Simulation summary

We ran r²SCAN on an O atom (bonded to 1 In and 3 Zn; 3.09 Å from the defect) at an O vacancy (charge +2; the missing O was bonded to 2 In, 1 Ga and 1 Zn; nearest metals In at 2.1 Å, Ga at 2.4 Å, In at 2.7 Å, Zn at 2.7 Å and In at 3.5 Å) in amorphous In-Ga-Zn oxide (In:Ga:Zn = 2:1:1) (remark: not checked against measurements; a learned potential made the glass; without the cell's charged background, about 0.2 eV higher per unit of positive charge; with the core hole its sign may differ) and found that its initial-state O 1s core-level shift (CLS) from the mean O binding energy in the defect-free film is 0.05 eV and its initial-state ΔBE(O 1s) vs. the same atom without the defect is -0.14 eV.
We ran r²SCAN on an O atom (bonded to 3 Ga; 3.51 Å from the defect) at an O vacancy (charge +2; the missing O was bonded to 1 In, 2 Ga and 1 Zn; nearest metals In at 2.0 Å, Ga at 2.3 Å, Zn at 2.4 Å, Ga at 2.4 Å and In at 2.7 Å) in amorphous indium gallium zinc oxide with an atomic ratio of In:Ga:Zn = 1:3:2 (remark: not checked against measurements; a learned potential made the glass; includes a lasting rearrangement of the glass; without the cell's charged background, about 0.2 eV higher per unit of positive charge; with the core hole its sign may differ) and found that its initial-state O 1s core-level shift (CLS) from the mean O binding energy in the defect-free film is 0.26 eV and its initial-state ΔBE(O 1s) vs. the same atom without the defect is 0.61 eV.
When an O atom (bonded to 2 In and 2 Ga; 2.72 Å from the defect) at an O vacancy (charge 0; the missing O was bonded to 2 In and 2 Ga; nearest metals Ga at 1.6 Å, In at 2.1 Å, Ga at 2.2 Å, In at 2.4 Å and Ga at 3.4 Å) in amorphous In-Ga oxide (In:Ga = 2:1) is calculated with r²SCAN (remark: not checked against measurements; a learned potential made the glass; the structure isn't a minimum in HSE06; with the core hole its sign may differ), the initial-state O 1s core-level shift (CLS) from the mean O binding energy in the defect-free film is 0.15 eV and the initial-state ΔBE(O 1s) vs. the same atom without the defect is 0.14 eV.
When an O atom (neighbours Zn at 2.00 Å (which has 4 O), In at 2.14 Å (5 O), In at 2.19 Å (5 O), In at 2.23 Å (7 O)) in amorphous In-Zn-O with In:Zn = 5:1 (defect-free, quenched sample 3) is calculated with r²SCAN (remark: not checked against measurements; a learned potential made the glass), the initial-state O 1s core-level shift (CLS) from the mean O binding energy in the defect-free film is -0.12 eV.
We ran r²SCAN on an O atom (bonded to 1 Ga and 2 Zn; 2.77 Å from the defect) at an O vacancy with one H 3.5 Å away (charge -1; as H on metal; the missing O was bonded to 2 Ga and 1 Zn; the metals nearest to the vacant site are Ga at 1.3 Å, Ga at 1.8 Å, Zn at 2.1 Å, Ga at 3.2 Å and Ga at 3.5 Å) in amorphous Ga-Zn oxide (Ga:Zn = 2:1) (remark: not checked against measurements; a learned potential made the glass; metals trap two of the electrons; without the cell's charged background, about 0.2 eV higher per unit of positive charge; with the core hole its sign may differ) and found that its initial-state O 1s core-level shift (CLS) from the mean O binding energy in the defect-free film is -0.21 eV and its initial-state ΔBE(O 1s) vs. the same atom without the defect is 0.04 eV.
We ran r²SCAN on an O atom (bonded to 2 In and 2 Ga; 2.88 Å from the defect) at an O vacancy holding two H (charge 0; as two H on metals; the missing O was bonded to 2 Ga; nearest metals Ga at 1.7 Å, Ga at 1.9 Å, Ga at 2.6 Å, In at 3.4 Å and In at 3.5 Å) in amorphous In-Ga-O with In:Ga = 1:2 (remark: not checked against measurements; a learned potential made the glass; includes a lasting rearrangement of the glass; with the core hole its sign may differ) and found that its initial-state O 1s core-level shift (CLS) from the mean O binding energy in the defect-free film is 0.65 eV and its initial-state ΔBE(O 1s) vs. the same atom without the defect is 0.01 eV.
When an O atom (bonded to 1 In and 2 Ga; 2.61 Å from the defect) at interstitial H (charge +1; as a hydroxyl; nearest metals In at 2.4 Å, Zn at 2.6 Å, In at 2.6 Å, In at 2.9 Å and Ga at 3.0 Å) in amorphous In-Ga-Zn oxide (In:Ga:Zn = 3:1:1) is calculated with r²SCAN (remark: not checked against measurements; a learned potential made the glass; without the cell's charged background, about 0.2 eV higher per unit of positive charge; with the core hole its sign may differ), the initial-state O 1s core-level shift (CLS) from the mean O binding energy in the defect-free film is -0.06 eV and the initial-state ΔBE(O 1s) vs. the same atom without the defect is -0.08 eV.
When an O atom (bonded to 4 In; 3.76 Å from the defect) at an O vacancy holding two H (charge +2; as one H on metal and a hydroxyl; the missing O was bonded to 3 In; nearest metals In at 2.2 Å, In at 2.3 Å, In at 2.4 Å, In at 3.2 Å and In at 3.2 Å) in amorphous In2O3 is calculated with r²SCAN (remark: not checked against measurements; a learned potential made the glass; without the cell's charged background, about 0.2 eV higher per unit of positive charge; with the core hole its sign may differ), the initial-state O 1s core-level shift (CLS) from the mean O binding energy in the defect-free film is 0.52 eV and the initial-state ΔBE(O 1s) vs. the same atom without the defect is 0.27 eV.
When an O atom (bonded to 3 Ga; 3.01 Å from the defect) at interstitial H (charge +1; as a hydroxyl; nearest metals Ga at 2.4 Å, Ga at 2.4 Å, Ga at 2.4 Å, Ga at 2.5 Å and Ga at 2.9 Å) in amorphous Ga-Zn-O with Ga:Zn = 5:1 is calculated with r²SCAN (remark: not checked against measurements; a learned potential made the glass; without the cell's charged background, about 0.2 eV higher per unit of positive charge; with the core hole its sign may differ), the initial-state O 1s core-level shift (CLS) from the mean O binding energy in the defect-free film is 0.44 eV and the initial-state ΔBE(O 1s) vs. the same atom without the defect is -0.03 eV.
When an O atom (bonded to 2 In and 1 Ga; 3.88 Å from the defect) at two interstitial H from a split H2 (charge 0; as one H on metal and a hydroxyl; the metals nearest to either H are Zn at 1.7 Å, Zn at 1.7 Å, Zn at 2.3 Å, Ga at 2.4 Å and Ga at 2.6 Å) in amorphous InGaZnO4 of low density (5.53 g/cm³) is calculated with r²SCAN (remark: not checked against measurements; a learned potential made the glass; with the core hole its sign may differ), the initial-state O 1s core-level shift (CLS) from the mean O binding energy in the defect-free film is -0.23 eV and the initial-state ΔBE(O 1s) vs. the same atom without the defect is -0.18 eV.
We ran r²SCAN on an O atom (bonded to 1 In and 3 Zn; 3.20 Å from the defect) at interstitial H (charge -1; as H on metal; nearest metals Zn at 1.6 Å, Zn at 2.4 Å, Zn at 2.4 Å, Zn at 2.7 Å and Zn at 3.2 Å) in amorphous In-Zn oxide (In:Zn = 1:3) (remark: not checked against measurements; a learned potential made the glass; usually not the lowest form at this charge; includes a lasting rearrangement of the glass; without the cell's charged background, about 0.2 eV higher per unit of positive charge; with the core hole its sign may differ) and found that its initial-state O 1s core-level shift (CLS) from the mean O binding energy in the defect-free film is 0.41 eV and its initial-state ΔBE(O 1s) vs. the same atom without the defect is 0.24 eV.
We ran r²SCAN on an O atom (bonded to 3 In and 1 Zn; 3.69 Å from the defect) at an O vacancy with one H 3.6 Å away (charge -1; as H on metal; the missing O was bonded to 3 In and 1 Zn; the metals nearest to the vacant site are In at 1.7 Å, In at 2.0 Å, In at 2.3 Å, In at 3.5 Å and In at 3.9 Å) in amorphous indium gallium zinc oxide with an atomic ratio of In:Ga:Zn = 10:1:1 (remark: not checked against measurements; a learned potential made the glass; it may ionize in a larger cell; metals trap two of the electrons, and in HSE06 such forms are almost never as stable as charge +1; without the cell's charged background, about 0.2 eV higher per unit of positive charge; with the core hole its sign may differ) and found that its initial-state O 1s core-level shift (CLS) from the mean O binding energy in the defect-free film is 0.28 eV and its initial-state ΔBE(O 1s) vs. the same atom without the defect is 0.10 eV.